Calculated properties

- OsPtBeSi (P21): r2SCAN formation energy -0.42 eV per atom
- K2Se5 (C2/m): r2SCAN formation energy -0.66 eV per atom
- Li2Be2AsP (P4/nmm): r2SCAN formation energy -0.62 eV per atom
- RhAsSe (Pmn21): r2SCAN+rVV10 formation energy -0.65 eV per atom
- Fe2AlB2 MAB phase: r2SCAN formation energy -0.31 eV per atom
- CdAu2SnS4 (P-42c): r2SCAN formation energy -0.39 eV per atom
- Cu2O (Pn-3m): r2SCAN formation energy -0.47 eV per atom; vs experiment: formation enthalpy = -168.6 kJ/mol (cubic)
- Be6Al4Si8C11N4 (P3m1): r2SCAN+rVV10 formation energy -0.60 eV per atom
- CaPt3O6 (C2/m): r2SCAN formation energy -1.02 eV per atom
- CoCu2Ga2 (I4/mmm): r2SCAN formation energy -0.11 eV per atom
- TaIrSi (Pnma), no spin: HSE06 formation energy -1.00 eV per atom
- PbYMn2Te8 (Pmma): r2SCAN+rVV10 formation energy -0.57 eV per atom
- PdPt2P6 (Pnnm): r2SCAN+rVV10 formation energy -0.64 eV per atom
- MgZnSe2 (R3m): r2SCAN+rVV10 formation energy -1.13 eV per atom
- Sc2IrAl (Fm-3m): r2SCAN formation energy -0.79 eV per atom
- LaWB4 (Pbam): r2SCAN formation energy -0.48 eV per atom